Compound & Space group & System & Theory & Remark & Result \\
\hline
ZnInAsSe & R3m & Ga substituting for Zn, 1 in 7 & SevenNet-0 (machine-learned potential) & - & substitution energy 0.4 eV \\
Na2PdH6 & Fm-3m & (111) slab, 8.3 Å thick & r²SCAN+rVV10 & - & surface energy 0.3 J/m^2 \\
NaReF6 & Fm-3m & (110) slab, 8.9 Å thick & HSE06 & - & theoretical electronic band gap 1.3 eV \\
TiMo2 & I4/mmm & (110) slab, 4.4 Å thick & PBEsol & - & work function Φ 4.6 eV \\
AuAsTe & Cm & - & HSE03+SOC & - & theoretical electronic band gap 0.0 eV \\
Nb6CP2 & C2/m & (110) slab, 9.5 Å thick & HSE06 & - & theoretical electronic band gap 0.0 eV \\
Ti2Nb5Mo & I4/mmm & (100) surface, 9.1 Å film & rev-vdW-DF2 & - & mean density of states in a window of roughly ±0.2 eV centred on EF 1.419 states/eV per atom \\
half-Heusler TiPdGe & - & neutral germanium antisite on the titanium site (Ge_Ti), 24-atom supercell, referenced to the pure elements & PET-MAD-S 1.6 (machine-learned potential) & - & defect formation energy 2.0 eV \\
PdPtSn2S8 & P-1 & - & r²SCAN+D3(BJ) & - & CBM effective mass 0.59 m_0 \\
Ba2MgBi2 & Cmc21 & - & r2SCAN & - & theoretical electronic band gap 0.8 eV \\
Cd2Sn2PSb3 & C2 & - & r2SCAN & - & E_f -0.1 eV atom⁻¹ \\
BaSr2Zn & C2/m & neutral barium vacancy defect (Vac_Ba), 32-atom supercell, referenced to the pure elements & r2SCAN & - & defect formation energy 1.6 eV \\
CdZn2SeTe2 & I-4m2 & neutral zinc antisite on the cadmium site (Zn_Cd), 30-atom supercell, referenced to the pure elements & r²SCAN+SOC & doubtful: it includes the strain energy of another functional's geometry & defect formation energy 0.0 eV \\
La2Ir4CuP3 & P-4m2 & lutetium at the lanthanum position (Lu_La), substituted fraction x = 1/6 & r²SCAN+D3(BJ)-ATM & doubtful: it includes the strain energy of another functional's geometry & substitution energy 0.4 eV \\
WSi2C3 & I-4m2 & - & r2SCAN & - & E_f 0.2 eV atom⁻¹ \\
In3GaN4 & I-42m & - & r2SCAN & - & theoretical widest band gap in the vicinity of the Fermi level 0.262 eV; theoretical HOMO-LUMO gap 0.262 eV \\
Pt2NiAg & P4/mmm & (110) slab, 5.8 Å thick & PBEsol & - & mean density of states in a window of roughly ±0.2 eV centred on EF 1.504 states/eV per atom; spin polarisation in the vicinity of the Fermi level -50.32 %; max. atomic spin moment ms 0.801 Bohr magnetons \\
LaRu2NiGa4 & R-3m & (10-10) slab, 6.0 Å thick & HSE06 & - & theoretical electronic band gap 0.0 eV \\
SrMgAgZn & R3m & (11-20) slab, 4.7 Å thick & WC & doubtful & work function Φ 2.6 eV \\
FeNiZn2 & P4/mmm & (110) slab, 7.4 Å thick & vdW-DF2 & doubtful: it includes the strain energy of another functional's geometry & surface energy 1.1 J/m^2 \\
K2Hg2SO3Cl4 & P21/m & In substituting for Hg (next to 2 Cl), 1 in 4 & PBEsol+D3(BJ) & - & substitution energy -0.2 eV \\
A15 V3Ir & - & ruthenium at the iridium position (Ru_Ir), substituted fraction x = 1/8 & r2SCAN & - & unit cell dimension a 4.754 angstrom; mean dopant–neighbour distance over the 12 closest atoms 2.652 angstrom; relative change in mean atomic volume -0.123 % \\
Ag2ClF2 & Fddd & tellurium at the chlorine position (Te_Cl), substituted fraction x = 1/6 & PBEsol & - & mean density of states in a window of roughly ±0.4 eV centred on EF 0.480 states/eV per atom \\
InSiO3 & P-31m & (11-20) slab, 7.1 Å thick & HISS & - & theoretical electronic band gap 4.4 eV \\
Bi3InSe6 & Cmc21 & - & PBEsol & - & E_f -0.3 eV atom⁻¹ \\
Ta2Pt9Ag & P4/mmm & neutral platinum vacancy defect (Vac_Pt) (site 1 of 4), simulation box of 24 atoms & PBEsol & - & mean density of states in a window of roughly ±0.4 eV centred on EF 0.469 states/eV per atom \\
VMo2B2 & P4/mbm & (101) slab, 9.6 Å thick & r²SCAN+SOC & - & theoretical electronic band gap 0.0 eV \\
TaNb2Al & P4/mmm & - & PBEsol & - & mean density of states in a window of roughly ±0.2 eV centred on EF 0.645 states/eV per atom; G_VRH 72.16 GPa; Young's modulus E in the Hill approximation 190.3 GPa; C11 254.3 GPa; C12 149.4 GPa; C13 124.0 GPa \\
ordered Zr0.75Ti0.25Te2 & - & arsenic at the tellurium position (As_Te) (next to 1 Ti and 2 Zr) in a sheet, substituted fraction x = 1/24 & HSE06 & - & theoretical HOMO-LUMO gap 0.000 eV \\
Y5Ge3 & P63/mcm & - & HSE12s & - & mean density of states in a window of roughly ±0.4 eV centred on EF 0.451 states/eV per atom \\
Mo4S4Se3Te & Cm & - & rVV10 & - & theoretical widest band gap in the vicinity of the Fermi level 0.437 eV; theoretical HOMO-LUMO gap 0.437 eV \\
Zr2TiGa2 & C2/m & scandium at the titanium position (Sc_Ti), substituted fraction x = 1/7 & vdW-DF-cx & - & mean density of states in a window of roughly ±0.4 eV centred on EF 0.915 states/eV per atom \\